First-principles data

Q: What does r2SCAN give for FePdPt14 [Amm2]?
A: The μ0M is 0.39 T and the Fermi-level spin polarization is -7 %.

Q: What does r2SCAN give for Ca8InGa2 [C2/m]?
A: The μ0M is 0.027 T and the Fermi-level spin polarization is 52 %.

Q: What does r2SCAN+rVV10 give for CsNiUS₃ [No. 63]?
A: The μ0M is 0.077 T and the Fermi-level spin polarization is 100 %.

Q: What does r2SCAN give for Bi4Mg(P2O7)4 [P1]?
A: The μ0M is 0.023 T and the Fermi-level spin polarization is -10 %.

Task: estimate the r2SCAN result for FeCuGe [No. 129].
Answer: μ0M 0.67 T and Fermi-level spin polarization -13 %

Task: estimate the r2SCAN result for NiAs-type chromium monotelluride [No. 194].
Answer: μ0M 0.98 T and Fermi-level spin polarization 100 %
When CrTe (P63/mmc) is measured, the saturation magnetisation is 0.31 T (hexagonal pyrrhotite structure, 298 K).

Task: estimate the r2SCAN result for CrNi₂Pd [No. 123].
Answer: μ0M 0.19 T and Fermi-level spin polarization -15 %

Task: estimate the r2SCAN result for UFeGeN [No. 129].
Answer: μ0M 0.74 T and Fermi-level spin polarization 17 %

Task: estimate the r2SCAN result for Ni₂PdPt₃ [No. 123].
Answer: μ0M 0.48 T and Fermi-level spin polarization -56 %

Task: estimate the r2SCAN+U result for V₄O₃F₉ [No. 1].
Answer: μ0M 0.29 T

Q: What does r2SCAN+rVV10 give for La₅Np₂S₁₂ [No. 12]?
A: The μ0M is 0.11 T.

Task: estimate the r2SCAN result for Sr₂ZrIrO₆ [No. 225].
Answer: μ0M 0.089 T and Fermi-level spin polarization -98 %

Task: estimate the r2SCAN result for BaCo₄B₄ [No. 86].
Answer: μ0M 0.24 T and Fermi-level spin polarization 80 %

Q: What does r2SCAN+U give for CeInSn2Br8 [P2/m]?
A: The μ0M is 0.026 T.

Task: estimate the r2SCAN result for CoRh [No. 51].
Answer: μ0M 1.36 T and Fermi-level spin polarization -47 %

Task: estimate the r2SCAN+U+rVV10 result for Cs₂CrBr₂Cl₂ [No. 64].
Answer: μ0M 0.20 T

Task: estimate the r2SCAN result for CaCuF₆ [No. 166].
Answer: μ0M 0.13 T and Fermi-level spin polarization 100 %

Q: What does r2SCAN give for ScFe3Rh4 [P4/mmm]?
A: The μ0M is 1.38 T and the Fermi-level spin polarization is -71 %.

Q: What does r2SCAN+rVV10 give for Cs₄PaNp₃S₁₂ [No. 229]?
A: The μ0M is 0.12 T and the Fermi-level spin polarization is 100 %.

Task: estimate the r2SCAN+U+rVV10 result for Tl₂NiBr₆ [No. 225].
Answer: μ0M 0.003 T and Fermi-level spin polarization 56 %

Q: What does r2SCAN give for Co₃Rh [No. 25]?
A: The μ0M is 1.63 T and the Fermi-level spin polarization is -59 %.

Q: What does r2SCAN give for Ce₂Fe₁₇H₃ [No. 166]?
A: The μ0M is 1.75 T and the Fermi-level spin polarization is -58 %.

Task: estimate the r2SCAN result for La₄MgZn₅ [No. 123].
Answer: μ0M 0.005 T and Fermi-level spin polarization -4 %

Task: estimate the r2SCAN result for Cr₂CoB₂ [No. 127].
Answer: μ0M 1.21 T and Fermi-level spin polarization 47 %